Computed values

We ran LDA on Sr<sub>2</sub>IrGe (space group R3m, rhombohedral) and found that its density of states within about 0.2 eV of the Fermi level is 0.895 states/eV per atom and its mean Fermi velocity is 3.264 10⁵ m/s.
We ran HSE on CdCu (space group P-6m2, hexagonal) (remark: doubtful: it includes the strain energy of another functional's geometry) and found that its energy of formation is 0.09 eV per atom.
We ran SCAN+rVV10 on Hf<sub>3</sub>TaBi<sub>2</sub>P<sub>2</sub> (space group P3m1, trigonal) and found that its volume is 20.2 Å³ per atom.
We ran SevenNet-l3i5 (machine-learned potential) on ordered GeS<sub>0.2</sub>Te<sub>0.8</sub> (space group C2/m, monoclinic) and found that its energy of formation is -0.09 eV per atom.
When Ga4B2As3Sb3 (space group P3m1) (+1.5% biaxial strain in the (0001) plane) is calculated with r²SCAN, the lattice constant a is 4.054 Å, the lattice constant c is 19.59 Å, the density is 5.305 g/cm³, the mean distance to the nearest neighbour is 2.377 Å, the shortest distance from As to its first shell of neighbours is 2.062 Å and the longest distance from As to its first shell of neighbours is 2.437 Å.
When TaNbWMo (space group I4/mmm) (-1.5% biaxial strain in the (001) plane) is calculated with MACE-MPA-0 (machine-learned potential), the energy relative to the unstrained cell is 12.66 meV/atom and the mean in-plane stress, positive in tension is -8.148 GPa.
When TaV<sub>2</sub>Ge<sub>6</sub> (space group C222, orthorhombic) (on the lattice of TaNb2Ge6) is calculated with LDA, the density of states within about 0.2 eV of the Fermi level is 0.552 states/eV per atom.
When IrPt<sub>2</sub> (space group P-3m1, trigonal) is calculated with HSE, the density of states within about 0.2 eV of the Fermi level is 1.075 states/eV per atom and the mean Fermi velocity is 4.874 10⁵ m/s.
We ran GGA-PBEsol on La3RhAl3Sn2 (space group P-62m) and found that its bulk modulus is 75 GPa.
When AuGeSb (space group P213) is calculated with HSE, the volume is 22.0 Å³ per atom.
We ran r²SCAN on ordered CdS<sub>0.25</sub>Se<sub>0.5</sub>Te<sub>0.25</sub> (space group P-4m2, tetragonal) (at 6 GPa) and found that its lowest optical phonon at the zone centre (negative if imaginary) is 11.96 cm⁻¹.
When stannite copper cadmium germanium selenide (-0.8% uniaxial strain along [100]) is calculated with HSE12s, the volume is 23.4 Å³ per atom.